Computed values

DFT-r2SCAN predicts that Co3MgSc4 (P4/mmm, tetragonal) has an interband contribution to ε2 at 0.5 eV of 33, an interband contribution to ε2 at 0.75 eV of 23, an interband contribution to ε2 at 1 eV of 29, an interband contribution to ε2 at 1.25 eV of 20, an interband contribution to ε2 at 1.5 eV of 19 and an interband contribution to ε2 at 2 eV of 16. r²SCAN+rVV10 predicts that Cu2MnTe3 (P21/m, monoclinic) has an intraband plasma frequency of 2.86 eV, an rms electron group velocity at EF of 4.45 ×10⁵ m/s, a bulk resistivity × electron mean free path of 28.6 ×10⁻¹⁶ Ω m², a minimum unscreened plasma frequency of 1.52 eV, a largest principal value of ωp of 4.10 eV and a ρ0λ along the best axis of 14.9 ×10⁻¹⁶ Ω m².